DFT results

At the PET-OMat-S (machine-learned potential) level, a neutral Sc vacancy (site 1 of 4) in YSc4InN6 (P3m1) (36-atom cell, from the pure elements) shows a formation energy E_f of 8.79 eV.
According to DFT (LDA), a neutral bromine vacancy (V_Br) in PH4Br (P4/nmm) (48-atom host supercell, chemical potentials taken from the elemental phases) (remark: doubtful: it includes the strain energy of another functional's geometry) has a formation energy E_f of 5.07 eV.
According to PET-MAD-S 1.6 (machine-learned potential), a neutral tungsten vacancy (V_W) (14-fold site) in W8Cr (I4/mmm) (supercell of 27 atoms, under tungsten-rich conditions) has a formation energy E_f of 3.08 eV.
At the WC level, a neutral rhodium vacancy (V_Rh) (4-fold site) in La2Rh3AuGa4 (P-4m2) (30-atom host supercell, chemical potentials taken from the elemental phases) (remark: doubtful: it includes the strain energy of another functional's geometry) shows a formation energy E_f of 1.16 eV.
At the DFT-PBEsol level, a neutral interstitial hydrogen atom (H_i) in Ti3Mo2Pt (P4/mmm) (24-atom host supercell, chemical potentials taken from the elemental phases) shows a formation energy E_f of -0.40 eV.
At the MS-B86bl level, a neutral molybdenum vacancy (V_Mo) (site 2 of 3) in NbMo3Se6Te2 (P3m1) (36-atom host supercell, chemical potentials taken from the elemental phases) (remark: doubtful: it includes the strain energy of another functional's geometry) shows a formation energy E_f of 4.02 eV.
At the r2SCAN-L level, a neutral sulfur vacancy (V_S) (next to 2 Ti and 1 W) in Ti2WMoS8 (Pmm2) (24-atom host supercell, chemical potentials taken from the elemental phases) (remark: doubtful: it includes the strain energy of another functional's geometry) shows a formation energy E_f of 1.90 eV.
According to DFT-HSE06, a neutral scandium vacancy (V_Sc) in Sc2NiAg (P4/mmm) (32-atom host supercell, chemical potentials taken from the elemental phases) (remark: doubtful: it includes the strain energy of another functional's geometry) has a formation energy E_f of 1.38 eV.
According to SevenNet-l3i5 (machine-learned potential), a neutral bismuth vacancy (V_Bi) in Sc5Bi4Te (I4/m) (30-atom host supercell, chemical potentials taken from the elemental phases) has a formation energy E_f of 2.46 eV.
At the DFT-r2SCAN level, neutral antisite tin on the gold sublattice (Sn_Au) (4-fold site) in BaAu2AlSn (P4/nmm) (30-atom host supercell, chemical potentials taken from the elemental phases) (remark: doubtful: a label or description may not fit the structure that was computed) shows a formation energy E_f of 0.55 eV.
According to r2SCAN+D3(BJ)-ATM, a neutral magnesium vacancy (V_Mg) (site 1 of 3) in Mg5Ta3N8 (R-3m) (32-atom host supercell, chemical potentials taken from the elemental phases) has a formation energy E_f of 3.67 eV.
According to DFT (LDA), a neutral Sb vacancy (site 1 of 3) in Ca2Pd3AgSb4 (P-4m2) (30-atom cell, from the pure elements) (remark: doubtful: it includes the strain energy of another functional's geometry) has a formation energy E_f of 1.58 eV.